First-principles data

compound; space group; theory; remark; electron effective mass m* [m₀]
hexagonal TlY2RbSe4; P-6m2, #187; HSE06; -; 0.68
MgCd2WN4; I-42m; PBEsol; -; 0.53
orthorhombic Ga2InB2As5; Imm2, #44; r²SCAN+D3(BJ)-ATM; -; 0.22
rhombohedral CdB2GeO6; R-3, #148; PBEsol; -; 0.48
rhombohedral Mg4Se3O5; R3, #146; PBEsol; -; 1.06
monoclinic Sn3S5Se; Cm, #8; TASK; doubtful; 0.46
rhombohedral KFrBr2; R-3m, #166; PBEsol; -; 0.34
orthorhombic ZnMgSiO4; Cmc21, #36; r²SCAN+D4; -; 0.35
Ba2SCl2; P-3m1; TASK; -; 0.66
cubic ZrBa6Se8; Fm-3m, #225; PBEsol; -; 0.56
tetragonal AlAuS2; I-42d, #122; TASK; -; 0.25
rhombohedral ordered Cd0.2Hg0.6Zn0.2S; R3m, #160; HSE06; -; 0.10
HfZr2O6; P-31m; LDA; doubtful; 1.05
rhombohedral Ge2Sb2S2Te3; R3m, #160; rev-vdW-DF2; -; 0.23
tetragonal Li6S2Se; I4/mmm, #139; mBJ; doubtful; 0.44
rhombohedral YAgSSe; R3m, #160; LDA; -; 1.01
Li2ScRhO4; P2/m; r2SCAN; -; 1.25
cubic AuK2I; Fm-3m, #225; LDA (VWN); -; 0.40
rhombohedral AlCrBi2O6; R3, #146; PBEsol; -; 0.45
RbLiCdSeS; C2221; PBEsol; -; 0.20
monoclinic ordered Na0.5Rb0.5BiSe2; C2, #5; r2SCAN; -; 0.40
monoclinic ZnAg2SiS2Te2; C2, #5; PBEsol; -; 0.12
monoclinic NiV2O6 (nickel metavanadate); C2/m, #12; PBEsol; doubtful; 5.07
tetragonal GaInCuNaTe4; I-4, #82; HISS+SOC; -; 0.14